At the HSE06 level, the neutral F_i defect in LaCoN3 (C2/m) (30-atom supercell, referenced to the pure elements) (remark: doubtful: it includes the strain energy of another functional's geometry) shows a formation energy of -3.88 eV.
According to PBEsol, the neutral V_N defect (next to 1 Hf and 5 Zr) in ordered Hf0.4Zr0.6N (I4/mmm) (50-atom supercell, referenced to the pure elements) has a formation energy of 3.40 eV.
At the PBEsol level, the neutral H_i defect in BaAu2Ga2 (I4/mmm) (25-atom supercell, referenced to the pure elements) shows a formation energy of -0.09 eV.
According to SOGGA, the neutral W_Be defect (site 2 of 2) in C14 Be2W (supercell size: 36 atoms, chemical potential limit: Be-rich) (remark: doubtful: it includes the strain energy of another functional's geometry) has a formation energy of 4.31 eV.
At the r2SCAN+D3(BJ) level, the neutral V_Cd defect (site 1 of 2) in ordered Cd0.25Zn0.75O (Pm) (32-atom supercell, referenced to the pure elements) (remark: doubtful: it includes the strain energy of another functional's geometry) shows a formation energy of 5.24 eV.
At the WC level, the neutral N_i defect in Mg14AgIn (P4/mmm) (32-atom supercell, referenced to the pure elements) (remark: doubtful: it includes the strain energy of another functional's geometry) shows a formation energy of -1.97 eV.
According to PBEsol, the neutral V_N defect in Y2SnN (R-3m) (28-atom supercell, referenced to the pure elements) has a formation energy of 4.59 eV.
At the MACE-MPA-0 (machine-learned potential) level, the neutral V_Ga defect in In5GaP5As (P3m1) (48-atom supercell, referenced to the pure elements) shows a formation energy of 2.77 eV.
According to TM, the neutral Pt_Cu defect in PtCuAl2 (Fm-3m) (32-atom supercell, referenced to the pure elements) has a formation energy of -1.10 eV.
At the PBEsol level, the neutral V_Cu defect in CuAlSeTe (I2_12_12_1) (32-atom supercell, referenced to the pure elements) shows a formation energy of 0.28 eV.
According to r²SCAN, the neutral V_Cu defect in Au6Cu2Ga (C2/m) (36-atom supercell, referenced to the pure elements) has a formation energy of 0.21 eV.
According to LDA, the neutral Va_N defect in TiVN (P3m1) (27-atom supercell, referenced to the pure elements) (remark: doubtful: it includes the strain energy of another functional's geometry) has a formation energy of 5.05 eV.
At the SevenNet-l3i5 (machine-learned potential) level, the neutral V_Pd defect (site 3 of 4) in MgTi2Pd9 (P4/mmm) (48-atom supercell, referenced to the pure elements) shows a formation energy of 1.61 eV.
According to MS1, the neutral V_In defect in ordered In0.25Al0.75P0.75Sb0.25 (R3m) (32-atom supercell, referenced to the pure elements) has a formation energy of 3.79 eV.
According to mBEEF, the neutral V_Mg defect in MgIrRhAl (F-43m) (32-atom supercell, referenced to the pure elements) (remark: doubtful: it includes the strain energy of another functional's geometry) has a formation energy of 3.41 eV.
At the WC level, the neutral Na_Ir defect in NaIrS2 (R-3m) (28-atom supercell, referenced to the pure elements) (remark: doubtful: it includes the strain energy of another functional's geometry) shows a formation energy of -0.02 eV.
According to r2SCAN+SOC, the neutral V_C defect in Ti4AuC2As (P-6m2) (32-atom supercell, referenced to the pure elements) has a formation energy of 2.87 eV.
According to r²SCAN, a neutral Zn vacancy in BaSr2Zn (C2/m) (32-atom cell, from the pure elements) has a formation energy of 0.71 eV.
At the PET-OMAD-S (machine-learned potential) level, the neutral V_In defect (next to 2 As and 2 N) in In2Al2NAs3 (Amm2) (32-atom supercell, referenced to the pure elements) shows a formation energy of 1.78 eV.
According to PBEsol, a neutral Fe vacancy (site 3 of 3) in V3Fe3Al2 (R3m) (32-atom cell, from the pure elements) has a formation energy of 3.05 eV.
According to PBEsol, the neutral V_Si defect (site 6 of 7) in ordered Ge0.0625Si0.9375 (R3) (supercell size: 32 atoms, chemical potential limit: Si-rich) (remark: doubtful: the cell isn't fully relaxed) has a formation energy of 1.64 eV.
At the SevenNet-l3i5 (machine-learned potential) level, a neutral Ni-on-Mn antisite (next to 4 Mn, 4 Ni and 4 Pt) in Mn3Fe3Pt2Ni4 (P2/m) (36-atom cell, from the pure elements) (remark: doubtful: it relaxed to a cell whose proportions differ from the given one's by over 8%) shows a formation energy of 0.20 eV.
At the HSE06 level, the neutral V_Sc defect in C14 Laves phase ScTc2 (supercell size: 36 atoms, chemical potential limit: Sc-rich) (remark: doubtful: it includes the strain energy of another functional's geometry) shows a formation energy of 4.71 eV.
According to LDA, the neutral V_Zn defect (9-fold site) in Y3Zn4Al7 (P-1) (28-atom supercell, referenced to the pure elements) (remark: doubtful: it includes the strain energy of another functional's geometry) has a formation energy of 1.41 eV.